First-principles data

- AlZn5Ca6 (Cmmm, #65): DFT-r2SCAN nearest neighbours (Ca–Zn) 3.11 Å, nearest neighbours (Ca–Al) 3.20 Å
- Cu10ZrLa (Pmmm, #47): DFT-r2SCAN width of hyperbolic range 0.00 eV, mean interband ε2 from 800 to 2500 nm 44